Simulation summary

PBEsol on HSE06 geometries gives the Si-F pair (SiGe–FO) in quartz-type germania (charge state 0, total spin 1/2, approximate point group C1) (remark: this charge is never the stable one) a N↑ − N↓ summed over all F atoms of 0.09 electrons, a N↑ − N↓ summed over all Ge atoms of 0.47 electrons, a N↑ − N↓ summed over all O atoms of 0.44 electrons and a N↑ − N↓ summed over all Si atoms of 0.00 electrons.